Computed values

crystal; symmetry; case; functional; remark; result; observed
Si11C3; Cm; neutral Si vacancy (site 6 of 11), 42-atom cell; GFN1-xTB (tight binding); doubtful: a label or description may not fit the structure that was computed; density of states within about 0.4 eV of the Fermi level 0.164 states/eV per atom; -
NaTePO5; P-1; -; HSE06; -; "onset of strong absorption (10 per μm) 5.753 eV; reflectance at 589 nm 7.399 %; refractive index at 589 nm 1.747; extinction coefficient at 589 nm 0.000; refractive index at 193 nm 2.107; extinction coefficient at 193 nm 0.692"; -
tetragonal CaMg₂CdSe₄; I4/mmm, No. 139; -; PBEsol; -; "shear modulus (Hill average) 35.67 GPa; Young's modulus (Hill average) 89.91 GPa; elastic constant C11 119.2 GPa; elastic constant C12 30.33 GPa; elastic constant C13 35.21 GPa; elastic constant C33 123.0 GPa"; -
rhombohedral Zn₂In₃AlO₈; R3̄m, No. 166; cadmium substituting for indium, 1 in 6; HSE06; -; "calculated widest gap near the Fermi level 2.335 eV; calculated gap between filled and empty levels 0.000 eV; net spin moment of the cell 1 μB; largest spin moment on one atom 0.157 μB"; -
trigonal TaWMo₂C₄; P3m1, No. 156; nitrogen substituting for carbon (next to 3 Ta and 3 W), 1 in 16; PET-OMat-S (machine-learned potential); -; substitution energy -1.62 eV; -
monoclinic Sc₂GaAlN₄; C2/m, No. 12; -; PBEsol; -; lowest optical phonon at the zone centre (negative if imaginary) 146.4 cm⁻¹; -
rhombohedral bismuth selenide; -; germanium substituting for bismuth, 1 in 14; r2SCAN+D3(BJ); -; "calculated widest gap near the Fermi level 0.538 eV; calculated gap between filled and empty levels 0.000 eV"; undoped Bi2Se3 (tetradymite, R-3m): band gap 0.27 eV (298 K)
orthorhombic Ag₂GeSbS₄; Pmn2₁, No. 31; -; r2SCAN; -; calculated band gap 0.00 eV; -
tetragonal Hf₅CoZn₄(110) surface; P4/mmm, No. 123; 9.1 Å film; r2SCAN; -; "mean distance to the nearest neighbour 2.747 Å; distance between the film's outermost nuclei 7.092 Å; shortest distance between two atoms 2.488 Å"; -
hexagonal Ca₃BPO₃; P6₃/mmc, No. 194; neutral boron vacancy, 48-atom cell; PBEsol; -; "net spin moment of the cell 3 μB; largest spin moment on one atom 0.578 μB"; -
BaRa3Te4; Pm-3m; -; PBEsol; -; electron effective mass 0.37 m_e; -
tetragonal NiTeO; P4/nmm, No. 129; -; vdW-DF3-opt2; -; density of states within about 0.4 eV of the Fermi level 0.759 states/eV per atom; -
monoclinic AuNbS₃; P2₁/m, No. 11; ultrathin sheet, 1 layer; r2SCAN+D3(BJ); -; formation energy -0.71 eV/atom; -
tetragonal In₆P₅As; P4̄m2, No. 115; silicon substituting for phosphorus (site 3 of 3), 1 in 10; HSE06; -; "calculated widest gap near the Fermi level 0.889 eV; calculated gap between filled and empty levels 0.000 eV"; -
Ti2MoP2; P4/mbm; -; r2SCAN; -; bulk modulus 180 GPa; -
tetragonal Fe₂NiAl₃; P4/mmm, No. 123; lead substituting for aluminum (next to 6 Al and 8 Fe), 1 in 12; AM05; doubtful; net spin moment of the cell 1.722 μB; -